CaMgSbI (R-3m), sheet, 2 layers
functional: HSE06+D3
ionization potential: 5.6 eV

orthorhombic Ba3Rh (Cmcm, No. 63), (100)-oriented surface, 10.6-Å-thick slab
functional: DFT-PBEsol
theoretical band gap E_g: 0.0 eV

La2Ni2Ga (P4/mbm), Co substituting for Ni, 1 in 12
functional: SevenNet-l3i5 (machine-learned potential)
energy of substitution: 0.6 eV

tetragonal BaSr3Ca2Tc2O12 (P-4, No. 81)
functional: MS1
remark: doubtful: it includes the strain energy of another functional's geometry
E_f: -2.5 eV/atom

VWSi4 (P4/mmm)
functional: vdW-DF3-opt1
near-Fermi-level density of states (DOS, window half-width ≈ 0.2 eV): 0.310 states/eV per atom

monoclinic LaZnAl (C2/m, No. 12), (110)-oriented surface, 7.9-Å-thick slab
functional: DFT (LDA)
theoretical band gap E_g: 0.0 eV

tetragonal La5In3 (I4/mcm, No. 140), (101)-oriented surface, 11.0-Å-thick slab
functional: DFT-HSE06
work function Φ: 3.1 eV

hexagonal-diamond germanium
functional: BLYP
near-Fermi-level density of states (DOS, window half-width ≈ 0.4 eV): 0.062 states/eV per atom

hexagonal triiron silicide (Fe3Si) (P63/mmc, No. 194), (0001)-oriented surface, 8.1-Å-thick slab
functional: DFT-PBEsol
work function Φ: 5.0 eV

tetragonal ScPt5As (P4/mmm, No. 123)
functional: DFT-r2SCAN
remark: doubtful: the average over energy may be far from the value at the Fermi level itself, and can even change the other way
near-Fermi-level density of states (DOS, window half-width ≈ 0.4 eV): 0.244 states/eV per atom

monoclinic TlInSc2O4 (Cm, No. 8)
functional: DFT-r2SCAN
cell volume per atom: 17 Å³ per atom

tetragonal SrPdAgGe2 (I-4m2, No. 119), Sb_Ge, site fraction 1/10
functional: TM
near-Fermi-level density of states (DOS, window half-width ≈ 0.4 eV): 0.431 states/eV per atom

Sc2TiNi9 (P4/mmm), neutral B interstitial, 48-atom cell, from the pure elements
functional: DFT-PBEsol
formation energy: -2.2 eV

monoclinic NbMo3S3Se5 (Cm, No. 8), Bi_S (next to 2 Mo and 1 Nb), site fraction 1/6
functional: r2SCAN+D3(BJ)
energy of substitution: 2.4 eV

antiperovskite Sr3SnO
functional: AM05
longitudinal wave velocity of the polycrystalline aggregate: 4.438 km s⁻¹
polycrystalline transverse sound velocity: 2.768 km s⁻¹
elastic Debye temperature θ_D: 303.6 K

L21 VNi2Al, Zn_Al, site fraction 1/8
functional: DFT-r2SCAN
near-Fermi-level density of states (DOS, window half-width ≈ 0.4 eV): 0.926 states/eV per atom

orthorhombic RbO4Br (Pnma, No. 62), v_Br (q = 0), 48-atom host supercell, chemical potentials taken from the elemental phases
functional: MS0
remark: doubtful: it includes the strain energy of another functional's geometry
formation energy: 0.4 eV

monoclinic Pt3Au2Cu4 (C2/m, No. 12), Pt_Cu (q = 0) (next to 3 Au, 3 Cu and 6 Pt), 36-atom supercell
functional: DFT-HSE06
near-Fermi-level density of states (DOS, window half-width ≈ 0.4 eV): 0.290 states/eV per atom

triclinic Y3CuO6 (P-1, No. 2)
functional: PBEsol+U
remark: doubtful
direction-averaged hole mass m_h (harmonic mean): 1.268 m_0

tetragonal BaMnRuP2 (I-4m2, No. 119), (100)-oriented surface, 5.8-Å-thick slab
functional: rMS-RPBEl
total magnetic moment per atom: 0.5 μ_B/atom

Ba2Ag4BiAs3 (P-4m2)
functional: optPBE-vdW
remark: doubtful
near-Fermi-level density of states (DOS, window half-width ≈ 0.4 eV): 0.276 states/eV per atom

trigonal CdZn2S2Te (P3m1, No. 156)
functional: HISS
theoretical band gap E_g: 1.5 eV

tetragonal MnFeNi6 (P4/mmm, No. 123)
functional: DFT-PBEsol
near-Fermi-level density of states (DOS, window half-width ≈ 0.4 eV): 0.912 states/eV per atom
spin polarisation near the Fermi level: -15.05 %
VRH shear modulus G: 108.4 GPa
Young's modulus E in the Hill approximation: 277.9 GPa
elastic stiffness coefficient c11: 301.3 GPa
elastic stiffness coefficient c12: 171.6 GPa

ScZrZn2, (010) slab, around 14 Å thick, {110} surface in the parent cubic setting, substitutional Lu on the outermost Sc sites
functional: DFT-HSE06
near-Fermi-level density of states (DOS, window half-width ≈ 0.2 eV): 0.545 states/eV per atom